DFT results

According to GGA-PBE, PtSiTi(1 1 0) surface (F-43m) (slab thickness = 10.4 Å) has an electron affinity of 4.05 eV.
According to PBE+D3(BJ), a freestanding sheet of alpha-OSn (1-layer) has an electron affinity of 2.36 eV. Experiment gives OSn (P4/nmm) an electron affinity of 3.8 eV (printed film about 4 nm thick, UPS).
According to r²SCAN+rVV10, GaInO4Zn(11-20) surface (R3m) (slab thickness = 5.0 Å) has an electron affinity of 4.42 eV.
At the DFT-LDA level, AlN3Sc2(0 0 1) surface (I4/mmm) (slab thickness = 19.6 Å) shows an electron affinity of 3.36 eV.
At the GGA-PBEsol level, As2In3P(0 1 0) surface (Imm2) (slab thickness = 6.4 Å) shows an electron affinity of 4.58 eV.
At the rVV10 level, a (100)-cut slab of O2Ti (~14 Å thick) shows an electron affinity of 5.56 eV.
At the GGA-PBEsol level, a sheet of Al3BN4 shows an electron affinity of 2.47 eV.
At the GGA-PBE level, NbO5Ta(0 1 0) surface (Cm) (slab thickness = 9.6 Å) shows an electron affinity of 4.04 eV.
At the r²SCAN+rVV10 level, a freestanding sheet of orthorhombic CrI2 (4-layer slab) (remark: doubtful) shows an electron affinity of 4.51 eV.
At the DFT-LDA level, ferroelectric LiNbO3(11-20) surface (slab thickness = 7.6 Å) shows an electron affinity of 4.74 eV. Experiment gives LiNbO3 (R3c) an electron affinity of 1.5 eV.
At the r²SCAN level, the (001) surface of orthorhombic BaI2 (Pnma) (5.3 Å film) shows an electron affinity of 2.45 eV.
At the r²SCAN+rVV10 level, a freestanding sheet of ordered W0.5Mo0.5Te2 (Pmmn) (1-layer) shows an electron affinity of 3.85 eV.